DFT results

crystal, space group, case, theory, remark, result
an extra Bi atom in amorphous La2O3, -, mean over cells' lowest sites, r2SCAN meta-GGA, not checked against measurements; a learned potential made the glass, charge-state transition level (+/3+) referenced to the VBM 1.66 eV; charge-state transition level (−/+) referenced to the VBM 2.23 eV
HZO (HfZrO4), #7, "pair made of the O vacancy and La at the Zr position, O site, CN = 1 Hf + 2 Zr, ⟨d⟩ = 2.11 Å, M = 0 μB (q = -1) and 1 μB (q = -2)", HISS, one charge is never the lowest (negative U); this method missed its lab check, charge-state transition level (2−/−) referenced to the VBM 6.00 eV; charge-state transition level (2−/−) under the CBM 0.50 eV
MgZn7Se8, #216, "Ru in an interstitial position, alloy with ordered site occupancies", DD-RSH-CAM, a lower state may be missing; less sure for a partly filled d or f shell; this method missed its lab check, charge-state transition level (+/2+) referenced to the VBM 1.22 eV; charge-state transition level (+/2+) under the CBM 1.98 eV; charge-state transition level (0/+) referenced to the VBM 2.02 eV; donor ionization energy (0/+) 1.18 eV
zinc-blende aluminum arsenide, #216, "pair made of the Al vacancy and Si at the Al position, energetically preferred configuration in each charge state", r2SCAN meta-GGA, not checked against measurements, charge-state transition level (2−/−) referenced to the VBM 0.93 eV; ∂(ε(-1/-2) − E_VBM)/∂P -3 meV/GPa; pressure coefficient of the energy separation from the (-1/-2) level up to the CBM -17 meV/GPa